DFT results

Ba₃Na₃P₂Sb [P6̄2m] was studied in r2SCAN+D3(BJ), where its calculated Eg equals 1.21 eV.
SnIn₂Cu₃Au₃Pd₃ [P1̄] was studied in DFT-LDA, where its mean density of states in a window of roughly ±0.4 eV centred on EF equals 0.373 states/eV per atom.
Within GFN1-xTB (tight binding), Ge₅C₃ [I4̄2m] (remark: without LO-TO splitting) is found to have a highest phonon wavenumber at q = 0 (without LO–TO splitting) of 539 cm⁻¹.
Within DFT (r2SCAN), RhPtB₂ [I4̄m2] is found to have a lowest q = 0 optical phonon frequency ν_opt (minus sign if imaginary) of 120.0 cm⁻¹.
Within PBEsol+DMFT, ordered Ba₀.₅Sr₀.₅NbO₃ [Fm3̄m] (pressurized to 7.5 GPa) is found to have a largest local d moment surviving at long times in the paramagnet of 0.158 Bohr magnetons, a max. instantaneous d moment of 1.485 Bohr magnetons and an effective mass enhancement of 1.207.
Ga4As3N [P-43m] was studied in DFT (PBEsol), where its mean atomic volume equals 19.4 Å^3/atom.
LaZn2Ge2 [P-3m1] was studied in optB88-vdW, where its ΔHf equals -0.41 eV per atom.
Within DFT (r2SCAN), Ni₃IrSc₂ [R3̄m] is found to have a ρ × λ parallel to the c axis of 10.66 10⁻¹⁶ Ω m².
Within rVV10, PbCl₄ [I4̄2m] is found to have a lowest q = 0 optical phonon frequency ν_opt (minus sign if imaginary) of 56.20 cm⁻¹.
CuAuPt₂ [P4/mmm] was studied in rev-vdW-DF2 (remark: doubtful: it includes the strain energy of another functional's geometry), where its ΔHf equals -0.02 eV per atom.
Au₄MnTi [C2/m] was studied in hybrid DFT (HSE06) (remark: without LO-TO splitting), where its highest phonon wavenumber at q = 0 (without LO–TO splitting) equals 238 cm⁻¹.
CoMn [Pmma] was studied in optB86b-vdW, where its lowest q = 0 optical phonon frequency ν_opt (minus sign if imaginary) equals 151.0 cm⁻¹.
HfMo3C4 [Cmmm] was studied in PET-OMat-S (machine-learned potential) (remark: without LO-TO splitting), where its highest phonon wavenumber at q = 0 (without LO–TO splitting) equals 686 cm⁻¹.
InCsBr₂ [C2/c] was studied in hybrid DFT (HSE06), where its calculated minimum direct band gap equals 3.011 eV.
SnInNaF₆ [P312] was studied in hybrid DFT (HSE06), where its elastic modulus C13 equals 13.69 GPa, its elastic modulus C33 equals 21.97 GPa, its elastic modulus C44 equals 7.09 GPa, its Poisson's ratio (Voigt–Reuss–Hill average) equals 0.341, its longitudinal sound speed in the polycrystalline material equals 2.915 km/s and its polycrystalline transverse sound velocity equals 1.433 km/s.
Within DFT (PBEsol), Ir₃Ge [I4/mcm] is found to have a mean density of states in a window of roughly ±0.4 eV centred on EF of 0.622 states/eV per atom, a modulus of rigidity (Hill average) of 124.5 GPa, a Young's modulus (Voigt–Reuss–Hill average) of 329.7 GPa, an elastic modulus C11 of 490.3 GPa, an elastic modulus C12 of 210.3 GPa and an elastic modulus C13 of 227.1 GPa.